ScHfSn intermetallic [P63/mmc, no. 194]; r²SCAN; E_f: -0.45 eV/atom
barium iridium oxide (Ba8IrO2) [C2/m, no. 12]; r2SCAN+rVV10; E_f: -1.08 eV/atom
MoSe11F72 [P-3, no. 147]; optB86b-vdW; E_f: -1.75 eV/atom
bismuth iridium oxide (Bi5Ir2O12) [C2/m, no. 12]; r²SCAN; E_f: -1.12 eV/atom
InNbO3 [I41md]; r²SCAN; E_f: -2.30 eV/atom
potassium holmium fluoride (K2HoF5) [Pnma, no. 62]; r2SCAN+rVV10; E_f: -3.84 eV/atom
Rh4SnSb [Pmc21]; r²SCAN; E_f: -0.36 eV/atom
Ti3Al2O [P4132]; r²SCAN; E_f: -1.29 eV/atom
Mn24Si8O32ClF15 [P1]; r2SCAN+U; E_f: -2.64 eV/atom
Nb3Ba5O12F [P63/m, no. 176]; r2SCAN+rVV10; E_f: -3.26 eV/atom
arsenolite (tetraarsenic hexoxide) [Fd-3m, no. 227]; r²SCAN; E_f: -1.26 eV/atom; vs expt.: formation enthalpy = -1314 kJ/mol, or -1.3614 eV/atom (octahedral, 298 K)
Zr5O2 [C2/c]; r2SCAN+rVV10; E_f: -1.75 eV/atom
calcite-type InBO3 [R-3c]; r²SCAN; E_f: -2.29 eV/atom
calcium platinum phosphide (CaPt3P) [P4/nmm, no. 129]; r²SCAN; E_f: -0.97 eV/atom
lithium manganese iodide (LiMnI3) [R-3, no. 148]; r2SCAN+U; E_f: -1.03 eV/atom
Sr3In3Ga2 intermetallic [Cmcm, no. 63]; r²SCAN; E_f: -0.57 eV/atom